GeSi7 [#215] by HSE06 -> κ_ph at 300 K along the most thermally conductive direction, from the BTE at the HSE06 level 70.88 W/(m·K), increase in lattice thermal conductivity on isotopic purification at 300 K (HSE06) 11.4 %
rubidium indium telluride RbInTe2 [#140], temperature: 300 by HSE06 -> κ_ph at 300 K along the most thermally conductive direction, from the BTE at the HSE06 level 1.88 W/(m·K), mean phonon thermal conductivity κ_ph at 300 K for isotopically pure material (Boltzmann transport, HSE06) 0.95 W/(m·K), four-phonon scattering fraction for heat-carrying phonons at 300 K (BTE, HSE06) 19.7 %, Λ at κ_cum/κ_L = 0.5 (HSE06 phonon BTE, 300 K) 7.9 nm, κ_L along a at 300 K (HSE06, BTE) 0.48 W/(m·K), b-axis lattice thermal conductivity at 300 K (HSE06, phonon BTE) 0.48 W/(m·K)
barium copper tungsten oxide Ba2CuWO6 [#12], temperature: 300 by HSE06 (remark: without scattering by spins) -> κ_ph at 300 K along the most thermally conductive direction, from the BTE at the HSE06 level 1.86 W/(m·K), mean phonon thermal conductivity κ_ph at 300 K for isotopically pure material (Boltzmann transport, HSE06) 1.69 W/(m·K), κ_L along a at 300 K (HSE06, BTE) 1.53 W/(m·K), b-axis lattice thermal conductivity at 300 K (HSE06, phonon BTE) 1.86 W/(m·K), c-axis κ_l at T = 300 K obtained by solving the BTE at the HSE06 level 1.71 W/(m·K)
Al4Si3O12 [I-42d], temperature: 300 by HSE06 -> κ_ph at 300 K along the most thermally conductive direction, from the BTE at the HSE06 level 22.10 W/(m·K), mean phonon thermal conductivity κ_ph at 300 K for isotopically pure material (Boltzmann transport, HSE06) 19.95 W/(m·K), four-phonon scattering fraction for heat-carrying phonons at 300 K (BTE, HSE06) 1.6 %, Λ at κ_cum/κ_L = 0.5 (HSE06 phonon BTE, 300 K) 82.4 nm, κ_L along a at 300 K (HSE06, BTE) 22.10 W/(m·K), b-axis lattice thermal conductivity at 300 K (HSE06, phonon BTE) 22.10 W/(m·K)